Calculated properties

## C2 Hf4 Si1 (P2₁/m), B_C center, site fraction 1/8
PBEsol results
density of states within about 0.4 eV of the Fermi level: 0.424 states/eV per atom

## Co-Pt compound CoPt₈ (I4/mmm), (100)-oriented surface, 12.4 Å thin film
r2SCAN results
work function: 5.20 eV

## Mg2Sc2MnS6 (C2/m), (110) surface, 15.7 Å film
PBEsol+DMFT results
largest lasting moment of a d shell in the paramagnet: 4.761 μB
largest instantaneous moment of a d shell: 4.786 μB

## Hf-Cu-Ga-Al compound HfCuGaAl (Pmmm), Hᵢ⁰ center, 32-atom cell, chemical potentials of the pure elements
HSE06 results
remark: doubtful: it includes the strain energy of another functional's geometry
defect formation energy: 0.18 eV

## C1 Si1 V3 (Pnma)
PBEsol results
lowest optical phonon at the zone centre (negative if imaginary): 123.5 cm⁻¹

## Al1 P3 Si1 (Pnma), (001)-oriented surface, 9.1 Å thin film
HSE06 results
ionization energy: 5.59 eV

## IrRhZnGa (F-43m), (110) surface, 6.3 Å film
HSE06 results
density of states within about 0.2 eV of the Fermi level: 0.358 states/eV per atom

## titanium aluminum nitride (Ti₄AlN₃) (P6₃/mmc), S_N center (site 2 of 2), with 4.17% sulfur
PBEsol results
remark: doubtful: the moment doesn't fit the electron count, so bands are partly filled on this k-mesh
net spin moment of the cell: 0.552 μB
largest spin moment on one atom: 0.037 μB

## strontium magnesium oxide (SrMg₂O₃) (Immm)
r2SCAN results
lattice constant a: 3.359 Å
lattice constant b: 4.133 Å
lattice constant c: 10.54 Å
density: 4.181 g/cm³
mean distance to the nearest neighbour: 2.120 Å
mean distance from Sr to its 8 nearest neighbours: 2.687 Å

## Ti3SiO8 (Cm)
HSE06 results
lattice constant a: 11.89 Å
lattice constant b: 3.651 Å
lattice constant c: 6.383 Å

## nickel boride (Ni₂B) (Fm3̄m), (311)-oriented surface, 8.7 Å thin film
r2SCAN results
density of states within about 0.2 eV of the Fermi level: 0.403 states/eV per atom

## CaPt2 (P63/mmc), neutral Ca-on-Pt antisite (site 1 of 2), 36-atom cell
r2SCAN results
density of states within about 0.4 eV of the Fermi level: 0.483 states/eV per atom